{"compound": "*N2H4 → *NH2NH + *H on C6H6*-precovered Mo(321), 1.2 C6H6* nm⁻²", "system": "in-plane cell area 1.67 nm²", "method": "harmonic transition-state theory on rev-vdW-DF2", "remark": "this method missed its lab check on clean surfaces' barriers; any barrier to entering the layer is left out", "log10 of the reaction probability per collision from the gas (300 °C, if the layer doesn't block it)": 0.0}
{"compound": "reaction Ru(cymene)(chd)* → Ru(chd)* + cymene* on Ru(0001) precovered with 5.7 NH per nm²", "system": "1.59 nm² cell, chd: 1,3-cyclohexadiene, cymene: p-cymene", "method": "harmonic transition-state theory on rev-vdW-DF2", "remark": "this method missed its lab check on clean surfaces' barriers; the path may rise further; any barrier to entering the layer is left out; only an estimate, as no saddle converged; may be too fast, as any rise to the separated fragments isn't counted", "log10 of the reaction probability per collision from the gas (300 °C, if the layer doesn't block it)": -6.2}